Simulation summary

otherwise adsorbate-free Si(001)(2×1), band of the twist of SiH2 bonded to Ge and Si (one mode per cell) at the reacting site before the step SiH2* → SiH* + H* (bridging neighbouring atoms of two dimers in one row (Si and Ge)), 2.4 nm² supercell; PBEsol (remark: not checked against measurements); surface-normal component of the infrared intensity per cell 0.1 km/mol
a-SiO2 terminated by OH at an areal density of 4.1 nm⁻², band of the Si-H stretch of SiH2 bonded to two O (2 modes per cell) at the reacting site after the step O-H* + O-SiH3* → (O)2SiH2* + H2 (earlier: SiH3(NiPr2) binds at O-H and loses NiPr2 as HNiPr2), 1.5 nm² supercell; r2SCAN+rVV10 (remark: not checked against measurements; one small patch, and a learned potential made the glass; the product may have lower forms); surface-normal component of the infrared intensity per cell 75 km/mol